Computed values

ordered In0.125Ga0.5Al0.375N (P3m1)
functional: r2SCAN meta-GGA
unit-cell parameter a: 3.196 Å
lattice constant c: 20.85 Å

BaO6Cl2 (Fdd2), S_Cl center, 1 in 8
functional: HSE06 hybrid DFT
unit-cell parameter a: 11.95 Å
unit cell dimension b: 13.40 Å
lattice constant c: 7.828 Å
average nearest-neighbor distance at the 3-coordinate dopant site: 1.469 Å
relative change in volume per atom: 0.450 %

PdAgF4, (100) film, about 11 Å thick ({110} on the underlying tetragonal axes)
functional: DFT (PBEsol)
unit-cell parameter a: 3.420 Å
unit cell dimension b: 7.102 Å
average distance from each atom to its closest neighbor: 2.049 Å
z_max − z_min of the atomic positions: 9.626 Å

NpSi2 (C2/c), Zr substituting for Np, 1 in 8
functional: DFT (PBEsol)
unit-cell parameter a: 5.455 Å
unit cell dimension b: 5.448 Å
lattice constant c: 7.522 Å
average nearest-neighbor distance at the 12-coordinate dopant site: 2.975 Å
relative change in volume per atom: -1.117 %

Sc6InAl5 (Immm)
functional: r2SCAN meta-GGA
unit-cell parameter a: 4.795 Å
unit cell dimension b: 6.873 Å
lattice constant c: 14.39 Å

YB6 (Pm-3m), Nb_Y center, 1 in 8
functional: DFT (PBEsol)
unit-cell parameter a: 4.079 Å
average nearest-neighbor distance at the 24-coordinate dopant site: 3.066 Å
relative change in volume per atom: 0.304 %

Sr2SiCN4 (C2/m), Sb_Si center, 1 in 4
functional: r2SCAN meta-GGA
unit-cell parameter a: 11.41 Å
unit cell dimension b: 4.026 Å
lattice constant c: 6.705 Å
average nearest-neighbor distance at the 2-coordinate dopant site: 1.899 Å
relative change in volume per atom: 0.791 %

tetragonal SiS2, Ru_Si center, 1 in 8
functional: r2SCAN meta-GGA
unit-cell parameter a: 5.547 Å
lattice constant c: 8.789 Å
average nearest-neighbor distance at the 4-coordinate dopant site: 2.213 Å
relative change in volume per atom: 1.207 %

rhombohedral BaTiO3 (R3m), Cs_Ba center, 1 in 7
functional: r2SCAN meta-GGA
unit-cell parameter a: 5.709 Å
lattice constant c: 7.031 Å
average nearest-neighbor distance at the 12-coordinate dopant site: 2.936 Å
relative change in volume per atom: 1.573 %

Ga3AlSiO8 (Cm)
functional: r2SCAN meta-GGA
unit-cell parameter a: 12.13 Å
unit cell dimension b: 2.913 Å
lattice constant c: 9.247 Å

MgTa2O6 (P42/mnm), Sn substituting for Ta, 1 in 8
functional: r2SCAN meta-GGA
unit-cell parameter a: 4.732 Å
lattice constant c: 9.231 Å
average nearest-neighbor distance at the 6-coordinate dopant site: 2.053 Å
relative change in volume per atom: 0.776 %

NaCl-type SnSe, Li_Sn center, 1 in 16
functional: r2SCAN meta-GGA
unit-cell parameter a: 5.979 Å
average nearest-neighbor distance at the 6-coordinate dopant site: 2.929 Å
relative change in volume per atom: -2.127 %

InAlAsSb (P3m1)
functional: r2SCAN meta-GGA
unit-cell parameter a: 4.333 Å
lattice constant c: 7.114 Å
mass per unit volume: 4.859 g/cm^3
average distance from each atom to its closest neighbor: 2.564 Å
average bond length from Al to its 4 closest atoms: 2.614 Å

TiRhCuSn (F-43m)
functional: r2SCAN meta-GGA
unit-cell parameter a: 6.261 Å
mass per unit volume: 9.014 g/cm^3
average distance from each atom to its closest neighbor: 2.711 Å
shortest interatomic distance d_min: 2.711 Å

In2Sn7 (P-31m)
functional: DFT (PBEsol)
unit-cell parameter a: 5.688 Å
lattice constant c: 8.493 Å
mass per unit volume: 7.401 g/cm^3
average distance from each atom to its closest neighbor: 3.276 Å
shortest interatomic distance d_min: 3.271 Å

LaZnPO (R-3m)
functional: DFT (PBEsol)
unit-cell parameter a: 3.997 Å
lattice constant c: 31.11 Å